Calculated properties

Compound & System & Method & Remark & Energy of the heaped or upright form less the flat-lying form [eV] \\
\hline
Au cluster with 3 atoms on Mo(110) & before reaction with the surface & GGA-PBEsol & the same calculation in r2SCAN+rVV10 missed its lab check & 1.34 \\
Ag_3 on TiN(111) whose next N layer is fully replaced by F & before reaction with the surface & RPBE & the same calculation in r2SCAN+rVV10 missed its lab check; an idealized termination & -0.09 \\
ZnO(10-10)-supported Au_6 (clean surface, wurtzite phase) & before reaction with the surface & r²SCAN+rVV10 & this method missed its lab check; a larger cell may hold a lower, longer shape & -0.10 \\
Rh_5 on clean distorted-cubic TaN(100) & before reaction with the surface & GGA-PBEsol & the same calculation in r2SCAN+rVV10 missed its lab check; a larger cell may hold a lower, longer shape; rests on an intact structure that is metastable against reacting with the surface; a soft, vacancy-free slab, unlike the real crystal & 0.08 \\
Ta_6/GaN(10-10) (clean surface) & before reaction with the surface & r²SCAN+rVV10 & this method missed its lab check; a larger cell may hold a lower, longer shape; rests on an intact structure that is metastable against reacting with the surface; the flat form isn't level & 0.70 \\
Pd cluster with 5 atoms on W(110) & before reaction with the surface & RPBE & the same calculation in r2SCAN+rVV10 missed its lab check & 1.85 \\
adsorbed rhodium cluster of 6 atoms on the clean W-terminated WC(0001) surface & before reaction with the surface & GGA-PBEsol & the same calculation in r2SCAN+rVV10 missed its lab check; a larger cell may hold a lower, longer shape & 2.62 \\
cluster of 5 Mo atoms on freestanding single-layer MoS2 with one S vacancy per 16 top-layer S sites & before reaction with the surface & GGA-PBEsol & the same calculation in r2SCAN+rVV10 missed its lab check; the flat form isn't level & -1.81 \\
cluster of 3 Cu atoms on Si0.5Ge0.5(100)-2×1 whose dimer atoms are all singly H-terminated & before reaction with the surface & rev-vdW-DF2 & the same calculation in r2SCAN+rVV10 missed its lab check; rests on an intact structure that is metastable against reacting with the surface; the flat form isn't level & 0.26 \\
Al_5 on single-layer WS2 & before reaction with the surface & GGA-PBEsol & the same calculation in r2SCAN+rVV10 missed its lab check; a larger cell may hold a lower, longer shape & -0.21 \\
a 2-atom W cluster on α-cristobalite SiO2(101) with 4.9 Si-CH3 per nm² & unreacted with the surface & r²SCAN+rVV10 & this method missed its lab check & -0.09 \\
Ru_6 on single-layer WSe2 & before reaction with the surface & GGA-PBEsol & the same calculation in r2SCAN+rVV10 missed its lab check; its magnetic state differs between methods & -2.00 \\